{"compound": "InGaZnO4 in the amorphous state", "system": "O atom (bonded to 1 In, 1 Ga and 1 Zn; 3.30 Å from the defect) at an O vacancy holding two H (charge +2; as one H on metal and a hydroxyl; the missing O was bonded to 2 In and 1 Ga; nearest metals Ga at 1.8 Å, In at 2.1 Å, In at 3.0 Å, Ga at 3.7 Å and Ga at 3.7 Å)", "method": "HSE06 on r2SCAN geometries", "remark": "such values missed their lab check; a learned potential made the glass", "nuclear quadrupole coupling constant C_Q of ¹⁷O [MHz]": 5.12}